## hexagonal La₂O₃ (space group P3̄m1, No. 164)
the RPA on formation and cohesion (on r2SCAN's orbitals) results
formation energy E_f at the RPA level: -3.60 eV per atom
measured: formation enthalpy = -1793.7 kJ/mol, or -3.7181 eV/atom (A-type hexagonal)

## PdPS (space group Pbcn), (100) surface
r2SCAN+rVV10 results
surface formation energy: 0.24 J/m^2

## Mn₃Ga₄Ge₂ (space group C2, No. 5)
r2SCAN results
rigidity modulus: 41 GPa
elastic modulus: 103 GPa

## ε-Co₃N, (112̄1) surface plane
r2SCAN results
surface formation energy: 1.70 J/m^2